Compound; Symmetry; Case; Method; Remark; Result
Pd₂NiSn; P4/mmm, tetragonal; -; MACE-MPA-0 (machine-learned potential); -; "C44 71.76 GPa; Poisson's ratio (Hill) 0.316; longitudinal acoustic velocity (polycrystalline average) 4.619 km/s; transverse elastic wave velocity in the polycrystal 2.394 km/s; Debye temperature from elastic constants 320.5 K"
Sn₂Ge₂S₃Se; Cm, monoclinic; +2% (001) biaxial strain, out-of-plane dimension fixed; HSE06; -; computed electronic band gap 0.41 eV
InGa2BAs4; R3m; -1.6% biaxial strain in the (0001) plane; LDA; -; computed electronic band gap 0.00 eV
Sr2SbSnAs; P21/m; -; PET-MAD-S 1.6 (machine-learned potential); -; bulk modulus B_0 33 GPa
AuLi₂Zn; F-43m, cubic; -; PET-OMat-S (machine-learned potential); -; "Hill-averaged shear modulus G_H 16.58 GPa; E_VRH 45.30 GPa; C11 95.58 GPa; C12 19.75 GPa; C13 53.60 GPa; C33 61.97 GPa"
Mg₃ZnAg₂; P4/mmm, tetragonal; -; HSE06; -; "average DOS within approximately ±0.2 eV of the Fermi level 0.248 states/eV per atom; Hill-averaged shear modulus G_H 26.51 GPa; E_VRH 69.23 GPa; C11 67.76 GPa; C12 55.52 GPa; C13 51.19 GPa"
CdGePSb; I212121; -; r2SCAN+rVV10; -; atomic volume 26.3 Å^3/atom
Mg2Pb5S4Se3; R3m; -; PBEsol; -; formation energy -0.75 eV/atom
Li₅TaO₅; C2/m, monoclinic; -; PBEsol; without LO-TO splitting; maximum zone-center phonon frequency (no LO-TO splitting) 739 1/cm
Sc4PtIr3; I4/mmm; -; HSE06; -; computed electronic band gap 0.00 eV
TiCoIrAl; Pmmm, orthorhombic; -; PET-OMat-S (machine-learned potential); without LO-TO splitting; maximum zone-center phonon frequency (no LO-TO splitting) 360 1/cm
SrZrP2O8; P-3; -; SevenNet-l3i5 (machine-learned potential); -; formation energy -2.79 eV/atom
cubic strontium fluoride; -; +3% shear, axes [001] and [110]; PBEsol; -; computed electronic band gap 6.87 eV
TiNb₂Mn₃; P4/mmm, tetragonal; under uniaxial strain of -0.5% in the [100] direction; PBEsol; without LO-TO splitting; maximum zone-center phonon frequency (no LO-TO splitting) 329 1/cm
ZrSiCSn; P3m1; -; HISS; -; atomic volume 18.8 Å^3/atom
Pt₂Si₂SO₅; Cm, monoclinic; -; LDA; doubtful: it includes the strain energy of another functional's geometry; mixing enthalpy with respect to C2/m PtSiS₃ and C2/m PtSiO₃ 146.0 meV atom⁻¹